Simulation summary

Within r²SCAN, neutral In on the Sr site (InSr) in tetragonal In3Mg5Sr2 (P-4m2, #115) (pure-element reservoirs, 30-atom supercell) is found to have an E_form of 1.48 eV.

Within PET-MAD-S 1.6 (machine-learned potential), neutral Pt on the Ru site (PtRu) (next to 5 Pt and 7 Ru) in orthorhombic Pt3Ru5 (Cmm2, #35) (32-atom supercell, Ru-rich conditions) is found to have an E_form of -0.24 eV.

The neutral Sb vacancy (VSb) (next to 4 Al) in triclinic Al4GaAs2Sb3 (P1, #1) (pure-element reservoirs, 40-atom supercell) was studied in LDA (remark: doubtful: it includes the strain energy of another functional's geometry), where its E_form equals 3.70 eV.

A neutral native S interstitial (S_{i}) in rhombohedral Sn3TiS7Se (R3m, #160) (pure-element reservoirs, 24-atom supercell) was studied in PET-OMAD-S (machine-learned potential) (remark: doubtful: the cell, or its vacuum, may be too small for this result), where its E_form equals 0.71 eV.

The neutral K vacancy (VK) in trigonal Pb2KRbAs2 (P3m1, #156) (pure-element reservoirs, 24-atom supercell) was studied in PET-OMat-S (machine-learned potential), where its E_form equals 1.43 eV.

The neutral Ba vacancy (VBa) (site 4 of 4) in monoclinic Ba7Sb4O (C2/m, #12) (pure-element reservoirs, 36-atom supercell) was studied in GGA-PBEsol, where its E_form equals 3.17 eV.

Within r²SCAN, the neutral Sr vacancy (VSr) (3-fold site) in monoclinic Sr2HgPBi (P21/m, #11) (pure-element reservoirs, 30-atom supercell) is found to have an E_form of 4.41 eV.

Within PET-OMAD-S (machine-learned potential), neutral Al on the Ag site (AlAg) in orthorhombic SnAlAgSe4 (Imma, #74) (pure-element reservoirs, 28-atom supercell) is found to have an E_form of -1.16 eV.

Within BLYP, the neutral Ge vacancy (VGe) (next to 2 Ge and 2 Si) in orthorhombic Ge2Si3 (Imma, #74) (50-atom supercell, Ge-rich conditions) (remark: doubtful: it includes the strain energy of another functional's geometry) is found to have an E_form of 2.14 eV.

The neutral Be vacancy (VBe) (site 2 of 2) in monoclinic ZnBeSe2 (Cm, #8) (pure-element reservoirs, 32-atom supercell) was studied in GGA-PBEsol (remark: doubtful), where its E_form equals 3.40 eV.

The neutral Rh vacancy (VRh) (5-fold site) in tetragonal Rh3La2MgGe4 (P-4m2, #115) (pure-element reservoirs, 30-atom supercell) was studied in HSE (remark: doubtful: it includes the strain energy of another functional's geometry), where its E_form equals 2.08 eV.

Neutral Sn on the Ge site (SnGe) (site 1 of 5) in orthorhombic Sn2Ge5Si (Pmm2, #25) (pure-element reservoirs, 32-atom supercell) was studied in r²SCAN, where its E_form equals 0.22 eV.

The neutral C vacancy (VC) in orthorhombic Si5C (Cmc21, #36) (60-atom supercell, C-rich conditions) was studied in r²SCAN, where its E_form equals 0.48 eV.

The neutral In vacancy (VIn) (next to 2 As and 2 N) in orthorhombic Al2In2NAs3 (Amm2, #38) (pure-element reservoirs, 32-atom supercell) was studied in r²SCAN+D3(BJ), where its E_form equals 2.48 eV.

A neutral Cr-on-Ni antisite in NiCr2Te4 (I41/amd) (28-atom cell, from the pure elements) was studied in MACE-MPA-0 (machine-learned potential), where its E_form equals 0.79 eV.

The neutral Ca vacancy (VCa) in cubic Ga4Ru4Ca3 (I-43m, #217) (pure-element reservoirs, 33-atom supercell) was studied in r²SCAN+SOC (remark: doubtful: it includes the strain energy of another functional's geometry), where its E_form equals 3.29 eV.

The neutral Hg vacancy (VHg) (site 3 of 5) in triclinic Hg5MgSeTe5 (P1, #1) (pure-element reservoirs, 36-atom supercell) was studied in HSE (remark: doubtful: it includes the strain energy of another functional's geometry), where its E_form equals 2.36 eV.

The neutral Ga vacancy (VGa) in tetragonal Ga4Zn3Ba (P4/mmm, #123) (pure-element reservoirs, 32-atom supercell) was studied in SG4 (remark: doubtful: it includes the strain energy of another functional's geometry), where its E_form equals 1.42 eV.

Within r²SCAN, a neutral interstitial Cu atom (Cu_{i}) in tetragonal Al5P2Sb3 (I-4m2, #119) (pure-element reservoirs, 50-atom supercell) is found to have an E_form of 1.80 eV.

Within optB88-vdW, neutral Zn on the Rh site (ZnRh) (4-fold site) in tetragonal ZnRh3La2Ge4 (P-4m2, #115) (pure-element reservoirs, 30-atom supercell) (remark: doubtful: it includes the strain energy of another functional's geometry) is found to have an E_form of 0.33 eV.

Neutral Ge on the Si site (GeSi) (4-fold site) in monoclinic HfGe2Si3N8 (C2/m, #12) (pure-element reservoirs, 56-atom supercell) was studied in AM05 (remark: doubtful: it includes the strain energy of another functional's geometry), where its E_form equals 2.02 eV.

A neutral C-on-Si antisite (4-fold site) in Si5C3 (I-42m) (32-atom cell, C-rich) was studied in WC (remark: doubtful: it includes the strain energy of another functional's geometry), where its E_form equals -1.23 eV.

Within MS-PBEl, a neutral interstitial P atom (P_{i}) in orthorhombic NiZrSi (Pnma, #62) (pure-element reservoirs, 24-atom supercell) (remark: doubtful: it includes the strain energy of another functional's geometry) is found to have an E_form of 1.44 eV.

Within r²SCAN, a neutral Ga-on-Ru antisite in TaRuCoGa (F-43m) (32-atom cell, from the pure elements) is found to have an E_form of 1.94 eV.